DFT results

When the reaction N-H* + MoCl5 → N-MoCl4* + HCl at a full inhibitor layer of 1,2-ethanedithiol (bound by ethanedithiol + NH2* → C2H5S2* + NH3; 3.4 per nm²), less one molecule per cell, on amorphous Si3N4 with surface densities of 4.3 NH2 and 4.3 NH per nm² (cell footprint 1.16 nm²) is calculated with rev-vdW-DF2//r²SCAN+rVV10 (remark: not checked against measurements; its edge-sharing tetrahedra may be unusually reactive; one patch of a glass that a learned potential made; the reference layer relaxed to a lower form; the separated products may be too high; the slab has a lower form), the ΔEr for non-interacting reactants going to non-interacting products is 0.11 eV.

We ran ωB97M-V//ωB97X-D3(BJ) on the gas-phase dissociative electron attachment e⁻ + MoCp2F → MoCpF + Cp⁻ (remark: not checked against measurements) and found that its 0 K thermochemical threshold energy is 1.63 eV.

When gaseous AlH(OSiMe3)⁻ (anion of: hydrido(trimethylsiloxo)aluminium) is calculated with ωB97M-V//ωB97X-D3(BJ), the ground-state multiplicity is 1.

When the gas-phase ion-pair formation e⁻ + GeHEt → GeEt⁺ + H⁻ + e⁻ is calculated with B2GP-PLYP-D3(BJ)//ωB97X-D3(BJ) (remark: not checked against measurements), the 0 K thermochemical threshold energy is 9.14 eV.